DFT results

Q: What does r²SCAN with HSE06 band edges give for a substitutional niobium impurity at the titanium site in LiTiF5 [C2/c, No. 15] (remark: further charges may be stable)?
A: The classical energy barrier for hole capture by multiphonon emission at charge 0 is 3.04 eV.